Computed values

Q: What does r2SCAN on PBEsol geometries give for antisite disorder in copper dialuminide in I4/mcm (long-range order parameter S = 0.51, with 1 fully ordered and 0 fully disordered) (remark: the lattice partly rebuilt itself on relaxing; a cell changed shape, which a film might not allow)?
A: The rough proportion of the projected density of states (PDOS) at the Fermi energy due to copper is 56 % and the rough proportion of the projected density of states (PDOS) at the Fermi energy due to aluminum is 44 %.

Q: What does r2SCAN on PBEsol geometries give for a-Cu₈₀P₂₀ (formed by rapid cooling of the melt) (remark: a learned potential made the glass)?
A: The approximate relative weight of Cu states in the projected DOS at EF is 83 % and the approximate relative weight of P states in the projected DOS at EF is 17 %.